{"compound": "AlHF(ads) → AlH(ads) + F(ads) on Al-terminated NiAl(100)", "method": "rev-vdW-DF2", "d(Al–F) at the transition state for the bond being cleaved [Å]": 3.24, "rigid-slab imaginary frequency at the first-order saddle point, given as a positive number [1/cm]": 94, "change in forward activation energy on including zero-point energy [eV]": -0.03}